Computed values

1. Al2Cu (P-3m1): DFT (PBE) unit-cell parameter a 2.863 Å, unit cell dimension c 6.263 Å, ρ_calc 4.389 g/cm³, average nearest-neighbour interatomic distance 2.581 Å, shortest interatomic distance 2.581 Å [expt.: Al2Cu (θ, I4/mcm): density = 4.36 g/cm³]
2. Ag4SO (P-43m): MACE-MPA-0 (machine-learned potential) bulk modulus B_0 54 GPa
3. Sc2AlN3(10-10) surface (P-3m1), 8.1 Å thick: DFT (PBE) average nearest-neighbour interatomic distance 2.010 Å, slab thickness between the outermost nuclei 6.782 Å, shortest interatomic distance 1.893 Å
4. TiP-type ZrAs, Si dopant on an As site (site 2 of 2), 1-in-16 replacement: DFT (PBE) substitution energy 1.09 eV
5. w-BN(10-10) surface, 4.4 Å thick: DFT (PBEsol) CBM depth below vacuum 1.23 eV [expt.: BN (cubic, F-43m): electron affinity = -0.3 eV]
6. Sb2Se3 (Pnma), atomically thin sheet, number of layers: 1: PBE+D3(BJ) formation enthalpy -0.13 eV/atom
7. TaSi4C5 (P3m1), neutral missing Si atom (site 2 of 4), periodic cell with 40 atoms: r2SCAN meta-GGA density of states within about 0.4 eV of the Fermi energy 0.224 states/eV per atom
8. Lu2Si2O7 (C2/m), (110) surface, 10.6 Å film: HSE06@PBE E_vac − E_VBM 8.04 eV
9. VO2 (Pnma), (001) surface, 12.6 Å film: DFT (PBEsol) net magnetic moment μ 0.33 Bohr magnetons per atom
10. CdMg2ZnO4 (Amm2): DFT-LDA calculated width of the largest electronic gap close to E_F 1.362 eV, calculated HOMO-LUMO gap 1.362 eV
11. W3Mo2(010) surface (Fmmm), 6.7 Å thick: DFT (PBEsol) density of states within about 0.2 eV of the Fermi energy 0.873 states/eV per atom
12. In2PAs (Pm), neutral missing As atom (site 3 of 3), 24-atom supercell, referenced to the pure elements: PET-OMAD-S+D3(BJ) (machine-learned potential) E_form 2.23 eV